Computed values

r2SCAN+U gives SrCuCr2O8 (P-1) a mean Bader basin volume (Sr) of 17.4 Å³, a mean Bader basin volume (Cu) of 8.9 Å³, a mean Bader basin volume (Cr) of 7.0 Å³ and a mean Bader basin volume (O) of 13.7 Å³.